Computed values

Crystal & Symmetry & System & Functional & Remark & d_W–C (4 nearest C) [angstrom] \\
\hline
3C-SiC & F-43m & W on Si's site, neutral, 2 unpaired electrons & PBEsol & from a small supercell, whose images affect the defect strongly & 2.01 \\